NbPt2 [I4/mmm] by DFT (r2SCAN) → DOS at E<sub>F</sub> with SOC 0.48 per eV per atom, cohesive energy with SOC 6.27 eV per atom